Relaxed structures from a DFT study of these cases:
- an O vacancy with added H near the interface of Al2O3 on As-terminated In0.5Ga0.5As(001)
- an O vacancy near the interface of Al2O3 on As-terminated In0.5Ga0.5As(001)

They can include metastable forms and reference structures, such as a clean host or a free molecule. Learned potentials proposed many of the starting structures, and made any amorphous part.

A periodic cell (Al58As56Ga24H5In24O80, charge +1), relaxed in r2SCAN:
247
Lattice="11.849 0 0 0 11.7451 0 -0.5169 -0.4714 31.2563" pbc="T T T"
As 0.908 0.72 0.241
As 4.14 4.708 0.231
As 7.955 2.066 0.26
As 8.125 7.748 0.263
As 10.676 4.867 0.419
H 5.254 5.729 0.403
As 0.7 6.533 0.531
As 3.468 9.352 0.649
As 9.614 9.706 0.642
In 11.817 2.767 1.562
In 5.802 8.731 1.555
Ga 2.653 11.473 1.608
In 5.736 2.94 1.706
Ga 8.539 0.01 1.758
Ga 2.642 5.728 1.931
Ga 9.017 5.955 1.868
In 11.699 8.635 1.908
As 4.114 1.307 3.014
As 10.102 1.399 3.11
As 7.407 4.427 3.112
As 4.209 7.205 3.19
As 7.267 10.18 3.209
As 1.432 4.118 3.302
As 1.414 10.147 3.318
As 10.148 7.296 3.523
In 5.675 -0.069 4.637
Ga 8.711 2.843 4.573
Ga 2.868 2.733 4.675
In 5.741 5.732 4.691
Ga 2.832 8.653 4.678
In 11.608 11.641 4.669
In 11.739 5.654 4.775
Ga 8.668 8.767 4.768
As 1.445 1.308 6.126
As 7.344 1.376 6.07
As 4.151 10.166 6.141
As 4.193 4.216 6.153
As 10.043 4.24 6.154
As 1.479 7.195 6.159
As 7.308 7.242 6.16
As 10.06 10.198 6.195
Ga 8.694 -0.069 7.586
In 5.792 2.791 7.631
In 11.7 2.792 7.586
Ga 2.824 5.715 7.585
Ga 8.698 5.768 7.587
In 5.744 8.719 7.638
In 11.693 8.675 7.596
Ga 2.786 11.602 7.613
As 1.44 4.282 9.048
As 4.168 1.325 9.08
As 10.084 1.348 9.054
As 7.354 4.31 9.082
As 4.157 7.19 9.054
As 10.07 7.221 9.061
As 1.433 10.142 9.082
As 7.362 10.203 9.071
In -0.17 -0.119 10.523
Ga 2.806 2.822 10.505
Ga 8.749 2.84 10.493
In 11.658 5.722 10.504
Ga 2.796 8.638 10.512
Ga 8.724 8.727 10.523
In 5.784 -0.103 10.572
In 5.732 5.757 10.556
As 4.207 10.081 11.949
As 1.412 1.397 11.963
As 7.396 1.429 11.995
As 10.115 4.228 12.009
As 4.15 4.26 12.033
As 1.387 7.19 11.968
As 7.344 7.248 11.977
As 10.104 10.179 12.019
Ga 2.822 -0.137 13.263
Ga 8.788 -0.002 13.44
Ga 2.704 5.706 13.432
Ga 8.707 5.73 13.352
In 5.823 2.865 13.523
In -0.157 8.672 13.472
In 5.799 8.695 13.533
In -0.143 2.803 13.557
As 4.166 1.263 14.752
As 4.039 7.187 14.849
As 9.982 7.181 14.848
As 1.466 10.257 14.782
As 7.452 10.302 14.868
As 7.373 4.45 14.994
As 10.15 1.355 15.108
As 1.409 4.279 15.085
Ga 2.907 8.888 16.236
In 5.662 -0.173 16.334
Ga 2.852 2.617 16.336
Ga 8.819 8.826 16.312
Ga 8.697 2.926 16.405
In 5.594 5.838 16.438
In 11.539 5.81 16.406
In -0.071 -0.233 16.546
As 0.813 7.979 17.479
As 6.629 8.023 17.507
As 4.659 3.667 17.573
H 8.432 0.36 17.748
As 2.176 0.602 17.673
As 7.326 1.402 17.755
As 4.708 9.639 17.848
As 10.699 9.479 17.928
As 10.004 4.525 18.217
H 1.216 5.167 18.82
H 1.15 7.686 18.936
Al 3.238 3.855 19.398
O 1.431 4.598 19.592
O 9.57 -0.298 19.757
Al -0.295 3.593 19.833
O 6.9 5.89 19.798
Al 1.45 0.81 19.911
O -0.049 1.843 19.927
Al 6.927 7.845 19.901
Al 8.65 5.704 19.973
Al 7.423 1.755 20.19
O 6.9 9.61 20.211
O 4.441 0.361 20.366
O 8.776 7.482 20.394
Al 10.352 0.978 20.543
O 9.125 2.307 20.536
O 3.839 5.24 20.479
Al 8.282 10.654 20.544
Al 5.577 10.839 20.622
Al 4.375 2.014 20.695
O 6.053 2.782 20.714
O 7.086 0.173 20.936
Al 5.512 5.741 20.856
Al 2.253 5.875 21.09
O 5.495 7.501 21.106
O 1.04 -0.256 21.197
O 2.683 7.551 21.434
O 0.484 6.347 21.528
O 11.174 3.821 21.564
O 8.752 4.943 21.603
Al 9.81 8.232 21.674
O -0.334 8.825 21.865
O 9.101 9.856 21.901
Al 9.303 3.298 22.035
Al 4.203 8.313 22.038
O 4.728 10.035 22.033
O 10.494 0.724 22.313
O 2.021 4.718 22.441
O 6.229 5.1 22.389
Al 1.094 7.834 22.384
Al 0.593 10.347 22.389
O 4.319 2.65 22.48
Al 6.123 3.292 22.456
Al 0.206 4.967 22.589
O 7.763 2.537 22.654
Al 7.903 5.871 22.925
Al 2.731 3.238 22.968
O 9.266 7.138 22.991
O 1.89 9.385 23.064
Al 9.697 10.802 23.266
Al 11.397 1.838 23.368
O 1.228 2.438 23.371
Al 4.773 10.969 23.599
O 10.092 3.002 23.672
O 4.113 7.703 23.733
O 5.869 0.737 23.759
O 11.376 10.687 23.839
O 8.443 0.001 24.029
Al 7.453 1.463 24.027
O 1.261 7.233 24.059
O 3.515 0.506 24.157
O 7.078 7.039 24.23
O 6.064 3.139 24.306
O -0.391 5.144 24.279
O 8.292 4.824 24.384
O 6.113 9.997 24.391
Al 4.635 1.902 24.501
O 9.029 9.413 24.545
Al 8.792 7.686 24.633
Al 2.575 8.544 24.571
O 3.232 3.294 24.707
Al 5.394 7.166 24.811
Al 9.952 4.3 24.908
O 3.748 9.95 24.862
O -0.063 1.356 25.036
Al 7.691 10.428 24.991
Al 6.668 4.589 25.125
Al 1.471 2.344 25.294
O 5.117 5.463 25.299
Al 0.814 6.056 25.318
Al -0.164 -0.337 25.423
Al 3.001 -0.326 25.703
O 7.877 1.652 25.815
Al 3.621 4.612 25.889
O 9.573 6.908 25.944
O 1.337 10.713 25.947
O 2.463 5.864 25.956
Al 5.301 9.827 26.014
O 2.443 1.273 26.327
O 4.933 1.946 26.305
O 0.937 3.658 26.281
O 5.318 8.07 26.335
O 2.212 8.4 26.321
O 9.849 3.436 26.446
O 10.28 -0.003 26.491
Al 9.511 1.641 26.61
O 7.089 10.235 26.621
Al 6.55 2.295 26.809
O 6.807 4.058 26.773
O 0.28 6.683 26.884
O 4.399 11.089 26.899
Al 10.573 7.508 27.246
O 11.127 9.215 27.256
Al 1.119 9.519 27.351
O 3.492 3.827 27.503
Al 2.116 6.943 27.496
Al 3.479 2.006 27.592
Al 1.085 3.64 28.02
Al 10.601 10.78 28.005
Al 5.191 7.59 28.07
Al 9.68 3.682 28.308
O 3.822 6.491 28.253
Al 7.676 9.982 28.284
O 9.367 1.906 28.374
Al 6.748 4.823 28.37
O 6.578 6.558 28.442
O 8.411 8.429 28.35
O 0.44 11.094 28.381
O 6.89 1.984 28.465
O 1.833 2.106 28.648
O 11.333 4.073 28.714
O 1.655 5.283 28.722
O 1.755 8.412 28.667
O 9.033 11.082 28.742
Al 4.736 11.186 28.672
O 8.457 4.887 28.77
O 10.338 6.728 28.843
O 4.682 9.13 28.793
O 4.445 1.306 28.94
Al 3.608 4.872 29.022
O 6.531 11.132 29.041
Al 8.438 6.837 29.113
Al 7.991 0.77 29.241
O 5.42 4.068 29.236
O 2.948 11.009 29.182
Al 1.523 0.425 29.368
Al -0.119 5.694 29.412
Al 3.035 9.249 29.596
Al 5.662 2.329 29.741
H 9.54 9.424 30.473

A periodic cell (Al58As56Ga24H5In24O80, charge +1), relaxed in r2SCAN:
247
Lattice="11.849 0 0 0 11.7451 0 -0.5169 -0.4714 31.2563" pbc="T T T"
As 0.907 0.733 0.242
As 7.947 2.068 0.234
As 4.153 4.73 0.243
As 8.121 7.763 0.261
As 10.709 4.915 0.424
H 5.268 5.754 0.389
As 0.734 6.579 0.531
As 9.614 9.723 0.631
As 3.473 9.372 0.653
In -0.017 2.796 1.555
In 5.808 8.755 1.558
Ga 2.662 11.499 1.606
In 5.748 2.967 1.703
Ga 8.543 0.033 1.751
Ga 2.66 5.762 1.94
Ga 9.029 5.989 1.868
In 11.709 8.673 1.905
As 4.123 1.338 3.016
As 10.109 1.432 3.103
As 7.422 4.455 3.111
As 4.221 7.239 3.204
As 7.274 10.209 3.211
As 1.442 4.15 3.304
As 1.423 10.181 3.323
As 10.159 7.333 3.524
In 5.684 -0.035 4.641
Ga 8.724 2.876 4.577
In 11.617 -0.064 4.67
Ga 2.879 2.767 4.679
In 5.759 5.763 4.696
Ga 2.84 8.689 4.688
In 11.75 5.69 4.776
Ga 8.678 8.803 4.772
As 1.452 1.348 6.134
As 7.352 1.414 6.077
As 4.203 4.254 6.16
As 10.052 4.28 6.162
As 1.484 7.233 6.168
As 7.319 7.28 6.169
As 4.159 10.207 6.153
As 10.068 10.239 6.2
Ga 2.794 -0.098 7.625
Ga 8.703 -0.026 7.595
In 5.803 2.832 7.64
In 11.711 2.837 7.596
Ga 2.833 5.755 7.593
Ga 8.708 5.809 7.599
In 11.7 8.717 7.604
In 5.754 8.76 7.647
As 4.175 1.376 9.096
As 10.092 1.395 9.064
As 1.449 4.329 9.064
As 7.363 4.352 9.096
As 4.164 7.233 9.066
As 10.075 7.269 9.077
As 1.438 10.186 9.094
As 7.37 10.248 9.084
In -0.164 -0.071 10.533
Ga 2.819 2.879 10.526
Ga 8.762 2.888 10.511
In 11.664 5.771 10.52
Ga 2.801 8.682 10.522
Ga 8.73 8.777 10.543
In 5.791 -0.055 10.585
In 5.74 5.801 10.569
As 1.418 1.45 11.974
As 7.401 1.479 12.01
As 10.121 4.283 12.032
As 1.392 7.24 11.988
As 7.346 7.297 11.994
As 4.209 10.128 11.962
As 10.113 10.234 12.04
As 4.158 4.322 12.067
Ga 2.825 -0.084 13.27
Ga 8.712 5.79 13.379
Ga 8.793 0.055 13.46
In 5.846 2.927 13.546
Ga 2.704 5.768 13.471
In -0.152 8.72 13.493
In 5.792 8.736 13.548
In -0.122 2.865 13.574
As 4.184 1.303 14.754
As 1.48 10.313 14.806
As 10.001 7.226 14.875
As 4.028 7.265 14.906
As 7.461 10.329 14.877
As 7.377 4.52 15.023
As 10.148 1.436 15.116
As 1.423 4.331 15.121
In 5.706 -0.108 16.323
Ga 2.947 2.707 16.331
Ga 2.858 8.934 16.315
Ga 8.819 8.858 16.337
In -0.144 -0.235 16.507
Ga 8.744 3.044 16.456
In 5.559 5.865 16.477
In 11.562 5.865 16.466
As 0.785 8.044 17.53
As 6.622 8.056 17.552
H 8.46 0.412 17.703
As 1.957 0.833 17.727
As 7.355 1.457 17.715
As 4.683 3.703 17.657
As 4.75 9.729 17.904
As 10.678 9.539 17.965
As 10.008 4.597 18.223
H 0.437 1.579 18.943
H 1.116 7.751 18.98
Al 3.124 3.87 19.421
O -0.227 1.975 19.612
O 9.452 -0.293 19.795
Al -0.153 3.767 19.81
O 1.476 4.544 19.763
O 6.87 5.866 19.819
Al 6.902 7.796 19.942
Al 2.426 0.246 19.972
Al 8.625 5.668 19.962
Al 7.409 1.712 20.142
O 6.868 9.541 20.284
O 4.191 0.343 20.41
Al 10.351 1.006 20.424
O 8.756 7.437 20.389
O 9.072 2.276 20.518
O 3.831 5.206 20.517
Al 5.466 10.736 20.508
Al 8.199 10.639 20.61
Al 4.367 2.098 20.708
O 6.058 2.731 20.72
O 6.904 0.138 20.83
Al 5.475 5.707 20.877
Al 2.151 5.808 20.999
O 5.448 7.466 21.126
O 1.342 11.297 21.093
O 2.598 7.505 21.394
O 0.37 6.324 21.55
O 11.195 3.757 21.555
O 8.76 4.899 21.589
Al 9.799 8.169 21.649
O 11.478 8.821 21.835
O 9.054 9.785 21.921
Al 9.328 3.248 22.002
Al 4.115 8.26 22.019
O 4.636 10.009 21.982
O 10.796 0.77 22.107
Al 0.582 10.347 22.319
O 6.24 5.056 22.392
Al 1.041 7.793 22.382
O 4.341 2.651 22.502
Al 6.156 3.252 22.469
O 2.025 4.809 22.517
Al 0.2 4.93 22.602
O 7.781 2.481 22.656
Al 7.907 5.813 22.907
Al 2.768 3.327 22.971
O 9.23 7.113 23
O 1.837 9.349 23.063
Al -0.371 1.865 23.263
O 1.284 2.498 23.347
Al 9.64 10.52 23.39
O 10.099 2.933 23.646
Al 4.742 10.929 23.572
O 5.874 0.691 23.749
O 4.062 7.669 23.722
O 11.337 10.65 23.802
O 8.449 -0.092 23.987
Al 7.474 1.395 24.008
O 3.515 0.483 24.137
O 1.198 7.219 24.077
O 6.083 3.106 24.315
O 11.435 5.097 24.288
O 7.044 6.954 24.257
O 8.305 4.783 24.371
O 6.07 9.938 24.364
Al 4.637 1.879 24.486
Al 2.518 8.519 24.563
O 8.959 9.324 24.613
O 3.254 3.285 24.715
Al 8.743 7.584 24.665
Al 5.345 7.126 24.798
O 3.711 9.923 24.842
O -0.003 1.331 24.934
Al 9.951 4.221 24.881
Al 7.621 10.393 24.995
Al 6.665 4.586 25.109
Al 1.492 2.341 25.255
O 5.096 5.429 25.3
Al 0.794 6.011 25.321
Al -0.153 -0.331 25.363
Al 2.98 -0.343 25.683
O 7.875 1.581 25.797
Al 3.609 4.595 25.901
O 1.317 10.694 25.931
O 2.45 5.848 25.956
O 9.546 6.858 25.982
Al 5.24 9.784 25.999
O 2.437 1.258 26.305
O 4.928 1.908 26.293
O 0.936 3.638 26.264
O 5.278 8.031 26.323
O 2.191 8.384 26.322
O 9.84 3.385 26.43
O 10.307 -0.007 26.452
Al 9.498 1.603 26.605
O 7.027 10.202 26.615
Al 6.547 2.272 26.769
O 6.815 4.035 26.754
O 0.27 6.647 26.892
O 4.364 11.057 26.887
O 11.11 9.184 27.246
Al 10.569 7.473 27.255
Al 1.103 9.502 27.344
O 3.483 3.799 27.505
Al 2.097 6.926 27.492
Al 3.471 1.979 27.576
Al 1.07 3.611 28.007
Al 10.592 10.758 27.967
Al 5.173 7.559 28.063
Al 9.665 3.654 28.286
O 3.8 6.466 28.255
O 8.38 8.407 28.349
Al 7.646 9.956 28.271
O 9.356 1.877 28.367
O 6.88 1.953 28.428
Al 6.737 4.792 28.357
O 6.562 6.527 28.435
O 0.424 11.066 28.378
O 1.819 2.076 28.631
O 11.315 4.043 28.698
O 1.642 5.239 28.734
O 1.738 8.393 28.666
O 9.011 11.063 28.682
Al 4.718 11.162 28.659
O 8.445 4.856 28.767
O 4.667 9.104 28.782
O 4.432 1.28 28.928
O 10.322 6.705 28.855
Al 3.584 4.847 29.024
O 6.513 11.11 29.037
Al 8.422 6.814 29.107
Al 7.977 0.747 29.217
O 5.411 4.037 29.226
O 2.933 10.987 29.174
Al 1.508 0.402 29.356
Al -0.144 5.655 29.427
Al 3.021 9.228 29.589
Al 5.66 2.299 29.711
H 9.535 9.442 30.46

A periodic cell (Al58As56Ga24H5In24O80, charge -1), relaxed in r2SCAN:
247
Lattice="11.849 0 0 0 11.7451 0 -0.5169 -0.4714 31.2563" pbc="T T T"
As 7.968 2.065 0.189
As 0.939 0.754 0.27
As 4.201 4.787 0.273
As 8.147 7.773 0.269
H 5.31 5.822 0.364
As 10.841 5.034 0.459
As 0.857 6.713 0.54
As 9.654 9.728 0.635
As 3.52 9.418 0.674
In 0.061 2.853 1.547
In 5.862 8.796 1.561
Ga 2.723 11.552 1.616
Ga 8.59 0.076 1.713
In 5.814 3.036 1.679
Ga 9.085 6.054 1.878
In 11.76 8.741 1.942
Ga 2.734 5.838 1.963
As 4.199 1.398 3.015
As 10.163 1.485 3.082
As 7.496 4.499 3.111
As 4.293 7.302 3.232
As 7.336 10.261 3.206
As 1.51 4.21 3.309
As 1.489 10.246 3.347
As 10.22 7.379 3.546
In 5.754 0.021 4.642
Ga 8.793 2.921 4.579
In 11.679 0.014 4.672
Ga 2.95 2.825 4.681
In 5.842 5.821 4.703
Ga 2.908 8.752 4.709
In -0.031 5.738 4.793
Ga 8.74 8.864 4.779
As 1.521 1.415 6.143
As 7.419 1.468 6.084
As 4.278 4.311 6.16
As 10.118 4.327 6.172
As 1.553 7.288 6.18
As 7.389 7.34 6.183
As 4.232 10.268 6.166
As 10.137 10.302 6.199
Ga 2.866 -0.034 7.638
Ga 8.775 0.03 7.607
In -0.067 2.897 7.621
Ga 2.91 5.811 7.604
Ga 8.78 5.865 7.614
In -0.08 8.782 7.613
In 5.874 2.893 7.651
In 5.825 8.819 7.669
As 4.247 1.439 9.104
As 10.163 1.447 9.078
As 1.526 4.393 9.075
As 7.434 4.41 9.107
As 4.236 7.288 9.079
As 10.15 7.328 9.081
As 1.508 10.25 9.1
As 7.446 10.308 9.096
Ga 2.887 2.934 10.549
Ga 8.834 2.945 10.532
In -0.102 5.844 10.538
Ga 2.871 8.745 10.537
In -0.089 -0.013 10.562
In 5.877 0.021 10.601
In 5.811 5.856 10.596
Ga 8.813 8.837 10.562
As 1.486 1.511 11.997
As 7.484 1.54 12.038
As 10.217 4.332 12.027
As 1.454 7.326 12.006
As 7.436 7.349 11.999
As 4.285 10.202 11.951
As 4.226 4.372 12.078
As 10.194 10.286 12.064
Ga 2.903 -0.029 13.294
Ga 8.815 5.836 13.385
Ga 8.895 0.122 13.502
Ga 2.757 5.824 13.476
In 5.886 8.822 13.533
In -0.059 2.919 13.624
In 5.904 2.974 13.585
In -0.067 8.805 13.565
As 4.227 1.365 14.784
As 4.097 7.359 14.829
As 10.086 7.271 14.9
As 1.554 10.422 14.861
As 7.539 10.399 14.883
As 7.479 4.561 15
As 1.493 4.399 15.136
As 10.255 1.462 15.184
In 5.752 -0.06 16.336
Ga 8.921 8.938 16.345
Ga 2.943 8.979 16.295
Ga 2.986 2.756 16.406
In 5.632 5.951 16.368
Ga 8.796 3.064 16.48
In -0.238 5.883 16.527
In 0.09 -0.067 16.704
As 0.873 8.08 17.517
As 6.727 8.083 17.501
As 4.788 3.853 17.564
H 8.478 0.446 17.723
As 7.376 1.494 17.741
As 4.834 9.716 17.854
As 2.185 0.946 17.968
As 10.783 9.602 17.971
As 10.054 4.545 18.238
H 1.236 7.817 18.963
H 3.873 0.217 19.337
Al 3.176 3.88 19.304
O 1.478 4.46 19.711
Al -0.135 3.63 19.835
O 6.857 5.874 19.783
O 9.487 11.434 19.76
O -0.156 1.849 19.91
Al 6.912 7.774 19.905
Al 8.613 5.659 19.957
O 4.478 0.358 20.115
Al 7.381 1.708 20.198
O 6.909 9.515 20.256
Al 1.405 1.034 20.391
O 8.757 7.43 20.387
Al 10.32 0.947 20.548
O 9.05 2.256 20.509
O 3.818 5.192 20.483
Al 5.556 10.696 20.527
Al 4.306 2.116 20.579
Al 8.245 10.611 20.563
O 6.02 2.737 20.689
Al 5.446 5.704 20.836
O 6.976 0.1 20.878
Al 2.144 5.622 21.063
O 5.438 7.475 21.078
O 0.705 11.347 21.124
O 2.614 7.368 21.445
O 11.071 3.768 21.529
O 8.664 4.909 21.577
O 0.425 6.206 21.603
Al 9.767 8.156 21.694
O 11.465 8.68 21.909
O 9.091 9.804 21.894
Al 9.246 3.271 21.975
Al 4.098 8.235 21.999
O 4.618 10.02 21.952
Al 2.345 2.633 22.35
O 10.322 0.728 22.358
O 4.229 2.542 22.446
Al 6.023 3.245 22.43
O 1.891 4.376 22.414
O 6.162 5.064 22.372
Al 1.06 7.68 22.392
Al 0.502 10.217 22.377
O 7.683 2.489 22.615
Al 0.148 4.807 22.613
Al 7.817 5.835 22.9
O 9.212 7.064 22.992
O 1.843 9.289 23.025
Al 9.642 10.812 23.227
Al 11.158 1.793 23.519
O 1.039 2.198 23.616
O 9.97 3.079 23.639
Al 4.699 10.932 23.569
O 5.775 0.693 23.708
O 4.073 7.68 23.717
O 11.319 10.671 23.822
O 8.322 -0.092 23.978
Al 7.37 1.4 23.97
O 3.42 0.458 24.122
O 1.257 7.146 24.096
O 7.025 7.059 24.195
O 5.991 3.094 24.277
O 11.426 5.09 24.301
Al 4.513 1.91 24.403
O 8.191 4.835 24.379
O 6.03 9.95 24.376
Al 8.749 7.62 24.628
Al 2.523 8.479 24.552
O 8.977 9.342 24.554
O 3.219 3.238 24.78
Al 5.356 7.142 24.786
O 3.66 9.913 24.837
Al 9.861 4.355 24.895
Al 7.628 10.347 24.98
Al 6.602 4.519 25.106
O 11.127 1.332 25.224
Al 1.649 2.484 25.281
O 5.102 5.448 25.297
Al 0.823 5.92 25.33
Al -0.344 11.338 25.451
Al 2.897 -0.361 25.664
O 7.886 1.613 25.724
Al 3.628 4.568 25.874
O 9.554 6.808 25.928
O 2.478 5.832 25.994
Al 5.213 9.785 25.994
O 1.208 10.713 25.951
O 2.356 1.234 26.32
O 4.91 1.834 26.262
O 0.892 3.654 26.298
O 5.241 8.023 26.331
O 2.15 8.396 26.316
Al 9.631 1.544 26.396
O 9.759 3.461 26.395
O 10.088 -0.311 26.528
O 7.006 10.177 26.614
Al 6.543 2.201 26.719
O 6.74 3.979 26.752
O 0.289 6.575 26.898
O 4.29 11.022 26.888
Al 10.584 7.369 27.234
O 11.104 9.067 27.333
Al 1.062 9.487 27.361
Al 3.48 1.952 27.537
O 3.499 3.772 27.502
Al 2.088 6.937 27.471
Al 1.003 3.55 28.043
Al 10.514 10.623 28.042
Al 5.139 7.521 28.06
O 9.38 1.792 28.218
Al 9.603 3.59 28.184
O 3.749 6.444 28.29
Al 7.592 9.93 28.285
O 6.886 1.913 28.391
Al 6.689 4.723 28.355
O 6.518 6.464 28.442
O 8.301 8.365 28.37
O 0.352 11.017 28.418
O 1.791 2.036 28.638
Al 4.679 11.136 28.645
O 11.236 3.958 28.71
O 1.73 8.371 28.671
O 8.398 4.779 28.777
O 1.597 5.11 28.825
O 10.273 6.622 28.837
O 4.641 9.064 28.794
O 8.975 10.971 28.832
O 4.409 1.246 28.916
Al 3.508 4.805 29.021
O 6.459 11.09 29.023
Al 8.035 0.746 29.14
Al 8.377 6.757 29.082
O 2.893 10.956 29.174
Al 1.472 0.37 29.338
O 5.391 3.969 29.257
Al -0.239 5.543 29.5
Al 3.006 9.202 29.591
Al 5.67 2.232 29.668
H 9.604 9.396 30.471

A periodic cell (Al58As56Ga24H5In24O80, charge -1), relaxed in r2SCAN:
247
Lattice="11.849 0 0 0 11.7451 0 -0.5169 -0.4714 31.2563" pbc="T T T"
As 7.974 2.08 0.195
As 0.932 0.76 0.263
As 4.192 4.782 0.271
As 8.139 7.771 0.268
As 10.815 5.02 0.446
H 5.301 5.816 0.376
As 0.831 6.696 0.538
As 9.643 9.727 0.635
As 3.51 9.419 0.676
In 0.041 2.85 1.546
In 5.851 8.793 1.561
Ga 2.709 11.551 1.614
Ga 8.583 0.075 1.713
In 5.803 3.027 1.681
Ga 9.072 6.044 1.874
In 11.744 8.732 1.939
Ga 2.717 5.829 1.957
As 4.184 1.392 3.013
As 10.15 1.479 3.082
As 7.48 4.494 3.11
As 4.277 7.294 3.224
As 7.325 10.259 3.203
As 1.494 4.203 3.305
As 1.473 10.239 3.34
As 10.204 7.371 3.542
In 5.738 0.012 4.64
Ga 8.776 2.914 4.576
In 11.662 0.003 4.671
Ga 2.933 2.817 4.678
In 5.822 5.812 4.7
Ga 2.891 8.744 4.702
In -0.048 5.729 4.791
Ga 8.724 8.856 4.776
As 1.504 1.405 6.136
As 7.402 1.46 6.079
As 4.26 4.302 6.157
As 10.1 4.318 6.166
As 1.537 7.28 6.173
As 7.371 7.332 6.176
As 4.214 10.257 6.158
As 10.12 10.293 6.197
Ga 2.846 -0.047 7.63
Ga 8.755 0.02 7.603
In -0.087 2.884 7.615
In 5.854 2.882 7.648
Ga 2.891 5.802 7.599
Ga 8.76 5.855 7.606
In -0.097 8.77 7.61
In 5.804 8.808 7.663
As 4.226 1.423 9.094
As 10.141 1.437 9.073
As 1.504 4.381 9.065
As 7.414 4.401 9.101
As 4.217 7.277 9.073
As 10.13 7.315 9.072
As 1.49 10.239 9.094
As 7.425 10.296 9.087
Ga 2.865 2.918 10.535
Ga 8.81 2.935 10.526
In -0.126 5.827 10.53
Ga 2.853 8.732 10.534
In -0.111 -0.026 10.556
In 5.852 0.003 10.594
In 5.792 5.846 10.592
Ga 8.789 8.822 10.551
As 4.27 10.182 11.949
As 1.464 1.499 11.985
As 7.456 1.527 12.026
As 10.189 4.324 12.024
As 1.432 7.307 11.994
As 7.416 7.339 11.995
As 10.165 10.272 12.049
As 4.206 4.35 12.06
Ga 2.883 -0.042 13.279
Ga 8.785 5.825 13.39
Ga 8.859 0.103 13.489
Ga 2.74 5.8 13.456
In -0.097 8.787 13.543
In 5.873 8.806 13.544
In -0.086 2.903 13.612
In 5.879 2.957 13.578
As 4.203 1.352 14.774
As 4.085 7.316 14.811
As 1.524 10.4 14.824
As 10.062 7.264 14.902
As 7.513 10.402 14.897
As 7.448 4.543 15.004
As 1.471 4.381 15.118
As 10.214 1.449 15.161
Ga 2.953 8.98 16.24
In 5.696 -0.076 16.361
Ga 2.935 2.719 16.401
In 5.605 5.925 16.388
Ga 8.874 8.91 16.352
Ga 8.761 3.036 16.479
In -0.25 5.865 16.506
In 0.07 -0.057 16.654
As 0.89 8.054 17.475
As 6.676 8.084 17.49
As 4.755 3.801 17.555
H 8.452 0.426 17.747
As 7.346 1.473 17.762
As 4.758 9.707 17.838
As 2.222 0.823 17.893
As 10.818 9.581 17.944
As 10.05 4.536 18.234
H 1.257 7.771 18.92
Al 3.191 3.852 19.332
O 1.488 4.453 19.709
Al -0.125 3.632 19.822
O 6.862 5.897 19.763
O 9.563 11.438 19.752
O -0.102 1.832 19.912
Al 8.611 5.691 19.937
Al 6.892 7.826 19.892
H 0.419 10.595 20.14
Al 7.358 1.744 20.223
O 6.887 9.583 20.236
O 4.493 0.347 20.321
Al 1.546 1.085 20.271
O 8.752 7.463 20.368
Al 10.294 1.026 20.51
O 9.044 2.303 20.495
O 3.834 5.182 20.48
Al 8.276 10.634 20.527
Al 4.341 2.023 20.57
O 6.01 2.8 20.679
Al 5.568 10.81 20.65
Al 5.464 5.709 20.822
O 0.771 11.107 20.901
O 7.087 0.142 20.952
Al 2.166 5.615 21.06
O 5.455 7.48 21.079
O 11.076 3.765 21.519
O 2.639 7.36 21.471
O 8.676 4.954 21.569
O 0.446 6.201 21.605
Al 9.77 8.161 21.673
O 11.485 8.67 21.903
O 9.124 9.817 21.863
Al 9.238 3.314 21.965
Al 4.134 8.231 22.021
O 4.657 9.984 22.024
O 10.431 0.713 22.301
Al 2.361 2.604 22.33
Al 6 3.276 22.423
O 1.899 4.35 22.391
O 6.169 5.092 22.375
Al 1.089 7.656 22.411
Al 0.496 10.168 22.426
O 4.225 2.557 22.467
O 7.677 2.527 22.594
Al 0.165 4.796 22.604
Al 7.819 5.866 22.898
O 9.219 7.096 22.987
O 1.85 9.29 23.049
Al 9.638 10.804 23.221
Al 11.177 1.808 23.497
O 1.057 2.209 23.62
O 9.965 3.071 23.619
Al 4.707 10.944 23.587
O 5.785 0.708 23.723
O 4.084 7.678 23.743
O 11.333 10.687 23.814
O 8.352 -0.043 23.959
Al 7.372 1.438 23.955
O 3.427 0.469 24.134
O 1.274 7.136 24.113
O 7.038 7.09 24.194
O 6.006 3.11 24.275
O 11.433 5.085 24.289
Al 4.52 1.93 24.396
O 8.207 4.856 24.371
O 6.052 9.984 24.402
O 8.985 9.393 24.524
Al 8.754 7.665 24.618
Al 2.547 8.473 24.58
O 3.239 3.265 24.797
Al 5.378 7.161 24.806
Al 9.869 4.349 24.874
O 3.673 9.921 24.858
Al 7.646 10.409 24.99
Al 6.621 4.53 25.108
O 11.124 1.343 25.204
Al 1.673 2.512 25.279
O 5.13 5.466 25.314
Al 0.838 5.891 25.347
Al -0.333 -0.384 25.456
Al 2.909 -0.346 25.676
O 7.891 1.626 25.72
Al 3.653 4.59 25.888
O 9.551 6.87 25.926
O 1.216 10.725 25.946
O 2.5 5.851 26.009
Al 5.236 9.81 26.012
O 2.359 1.254 26.325
O 4.916 1.855 26.266
O 0.908 3.7 26.279
O 5.268 8.049 26.346
O 2.158 8.406 26.335
Al 9.635 1.56 26.389
O 9.773 3.474 26.384
O 10.096 -0.295 26.526
O 7.036 10.217 26.626
Al 6.55 2.211 26.722
O 6.76 3.988 26.751
O 0.291 6.582 26.895
O 4.304 11.047 26.9
Al 10.593 7.393 27.229
O 11.114 9.089 27.336
Al 1.071 9.501 27.368
Al 3.491 1.969 27.541
O 3.503 3.79 27.513
Al 2.091 6.939 27.493
Al 1.026 3.587 28.033
Al 10.524 10.645 28.046
Al 5.156 7.543 28.074
O 9.393 1.815 28.211
Al 9.622 3.61 28.176
O 3.77 6.463 28.302
Al 7.603 9.957 28.301
O 6.895 1.928 28.394
Al 6.707 4.737 28.352
O 6.534 6.479 28.44
O 8.301 8.392 28.387
O 0.364 11.042 28.41
O 1.795 2.064 28.636
O 11.255 3.988 28.695
O 1.731 8.385 28.683
Al 4.686 11.155 28.658
O 8.416 4.797 28.768
O 1.611 5.159 28.805
O 10.278 6.648 28.832
O 4.647 9.085 28.803
O 8.989 10.998 28.839
O 4.415 1.267 28.923
Al 3.535 4.825 29.03
O 6.465 11.109 29.039
Al 8.05 0.773 29.149
Al 8.383 6.778 29.084
O 2.897 10.975 29.179
Al 1.477 0.395 29.34
O 5.406 3.99 29.256
Al -0.229 5.575 29.485
Al 3.009 9.219 29.598
Al 5.679 2.251 29.674
H 9.596 9.394 30.471
